DFT results

| formula | space group | functional | result |
|---|---|---|---|
| VNiPt | #47 | r2SCAN meta-GGA | shortest Ni–Ni bond length 2.44 Å; NN V–Ni separation 2.55 Å; NN V–Pt separation 2.61 Å |
| RaGa2As2O7 | #155 | HSE06 hybrid DFT | theoretical VBM–CBM gap 5.48 eV |
| bromophenylboronic acid | #2 | r2SCAN+rVV10 | pressure coefficient of the band gap dE_g/dP -196 meV/GPa; theoretical volume deformation potential of the band gap aV 2.16 eV; theoretical hydrostatic deformation potential of the lowest direct gap (dE/d ln V) 2.29 eV; K 11.0 GPa |
| VRh6Ir2 | #12 | r2SCAN meta-GGA | electronic density of states N(EF) with SO coupling 0.95 per eV per atom; E_coh (SOC) 5.63 eV/atom |
| Zn5Al2S8 | I-4m2 | r2SCAN meta-GGA | elastic stiffness constant C11 115 GPa; elastic stiffness constant C12 27.5 GPa; elastic stiffness constant C13 53.1 GPa; elastic stiffness constant C33 92.8 GPa; elastic stiffness constant C44 48.7 GPa; elastic stiffness constant C66 22.6 GPa |
| Sc2GaAl3 | #25 | r2SCAN meta-GGA | average interband ε₂ between 800 and 2500 nm 27 |
| Ti3O5(OH)2 | C2/m | r2SCAN+rVV10 | crystal density 3.12 g/cm^3 |
| Ca3Cu8Zn | #160 | r2SCAN meta-GGA | zinc electric field gradient (Vzz) -0.24 ×10²¹ V/m²; EFG asymmetry (Zn) 0.00; magnitude of CQ(Zn) 0.699 MHz; highest NQR transition frequency for Zn 0.210 MHz |
| C8H10N6O2 | #14 | HSE06 hybrid DFT | theoretical smallest direct gap 3.69 eV; theoretical Eg^SOC 3.68 eV |
| La6RhSe3S2 | #12 | r2SCAN+rVV10 | dip position in the reflection spectrum 570 nm; dip reflectance 20 % |
| La6CoIr2Pt | R3 | r2SCAN meta-GGA | modulus of rigidity 17.0 GPa; Young's modulus of elasticity 45.6 GPa; Poisson's ratio 0.34; crystal density 8.25 g/cm^3; K 48.6 GPa; A^U 0.17 |
| La3Ir2Ge4 | #12 | r2SCAN meta-GGA | atomic volume 22.4 Å^3/atom |
| C14H16N6O4 | #4 | r2SCAN+rVV10 | conduction-band density-of-states effective mass 5.9 m₀; conduction-band effective DOS at room temperature 3.6e+20 cm⁻³; gap to the next-higher conduction band 0.00 eV; hole effective mass 3.3 m₀; DOS effective mass m*_DOS (holes) 6.4 m₀; NV (300 K) 4.1e+20 cm⁻³ |
| FeIrO5 | #2 | r2SCAN+U | fractional change in magnetic moment per fractional change in volume 0.18; K 91.7 GPa |
| Y7AuS5 | #63 | r2SCAN meta-GGA | average atomic basin volume of yttrium from Bader analysis 17.0 Å³; average atomic basin volume of gold from Bader analysis 41.3 Å³; average atomic basin volume of sulfur from Bader analysis 27.0 Å³ |
| CdMnH2F8 | C2/m | HSE06 hybrid DFT | maximum absolute site-projected moment within Mn spheres 2.54 μ_B |